Simulation summary

Crystal, Space group, Case, Functional, Remark, Result
trigonal MoVS2Se2, P3m1, -, r2SCAN+D3(BJ), -, minimum optical phonon frequency ω_min at the Γ point (imaginary modes negative) 28.59 cm⁻¹
orthorhombic copper dialuminide, Cmcm, -, DFT (LDA), -, "near-Fermi-level density of states (DOS, window half-width ≈ 0.2 eV) 0.334 states/eV per atom"
tetragonal intermetallic Mn2Fe2Ni, I4mm, +0.5% [001] uniaxial strain, SevenNet-0 (machine-learned potential), -, V/N 11.0 Å³/atom
monoclinic intermetallic Ag2Al, C2/m, -, DFT-r2SCAN, -, V/N 16.6 Å³/atom
tetragonal ScVSi (scandium vanadium silicide), P4/nmm, -, PBEsol+DMFT, -, largest long-lived d-shell local moment in the paramagnetic state 0.267 μ_B; instantaneous d-shell moment (maximum over sites) 1.882 μ_B; ratio of the quasiparticle effective mass to the band mass 1.122
ilmenite-type sodium manganese trichloride, -, +3% equibiaxial strain in (11-20), PBEsol+DMFT, -, largest long-lived d-shell local moment in the paramagnetic state 4.884 μ_B; instantaneous d-shell moment (maximum over sites) 4.896 μ_B
rhombohedral ordered Si0.5Ge0.25Sn0.25, R-3m, -, DFT (LDA), doubtful: the gap is so narrow that the bands may be crossed or inverted, theoretical minimum direct energy gap 0.019 eV
Rb2ZnGeSe4, I-42m, -, DFT-HSE06, -, theoretical minimum direct energy gap 3.068 eV
trigonal CsTlZrF6 (cesium thallium zirconium fluoride), P312, -, DFT-PBEsol, -, Debye temperature ΘD from the average sound velocity 131.3 K
Ir5Pt, Cmmm, +2% biaxial strain in the (001) plane, PET-MAD-S 1.6 (machine-learned potential), -, E(ε) − E(0) 16.87 meV/atom; average of the two in-plane principal stresses (tension taken as positive) 9.101 GPa
Pt2CuIn, I4/mmm, -, DFT-PBEsol, -, direction-averaged ρλ 10.34 10⁻¹⁶ Ω m²; resistivity–mean free path product in the basal plane 12.37 10⁻¹⁶ Ω m²; c-axis resistivity–mean free path product 7.780 10⁻¹⁶ Ω m²; Poisson's ratio νH in the Hill approximation 0.358; polycrystalline longitudinal sound velocity 4.253 km s⁻¹; vt (polycrystal) 2.001 km s⁻¹
CsK2YNb2O8, P-3m1, -, DFT-HSE06, doubtful: it includes the strain energy of another functional's geometry, excess enthalpy over a mechanical mixture of P-3m1 K3YNb2O8 and P-3m1 Cs3YNb2O8 -13.30 meV/atom